Computed values

Al1 In1 Li2 S3 Se1 (Cm)
functional: PET-MAD-S 1.6 (machine-learned potential)
shear modulus (VRH average): 21.52 GPa
Hill Young's modulus E_H: 55.63 GPa
max. Γ phonon freq. (computed cell): 445.9 cm⁻¹
E_mix (ref. Li2InAlSe4 and Li2InAlS4, both I-42m): 2.725 meV/atom
ν (Hill average): 0.292
aggregate compressional wave velocity V_P: 4.833 km/s

K1 Na1 O6 Zr2 (Cm)
functional: HSE06
V/N: 14.1 Å3/atom

BaFeO3 (Pm-3m), -0.75% biaxial strain in the (001) plane
functional: PBEsol
remark: without LO-TO splitting
highest phonon wavenumber at q = 0 (without LO–TO splitting): 460 cm⁻¹

Au2 Cd1 La1 (Fm-3m)
functional: HSE12s
theoretical energy band gap: 0.00 eV